First-principles data

nitrogen vacancy near the Si₃N₄/GaN(11̄00) interface, in GaN, 1.6 Å from interface 2, bonded to 4 Ga atoms; DFT-r2SCAN (remark: one site in one model; shallow levels aren't counted); stable charge with the Fermi level at the VBM of GaN 1 e; stable charge with the Fermi level at the CBM of GaN 0.00 e
N vacancy in the near-interface region of SiO₂ on polar-face GaN, 5.9 Å into the GaN from its (0001̄) nitrogen-face interface with SiO₂ (interface 2); HISS (remark: one site in one model; shallow levels aren't counted); stable charge with the Fermi level at the VBM of GaN 3 e; stable charge with the Fermi level at the CBM of GaN -1 e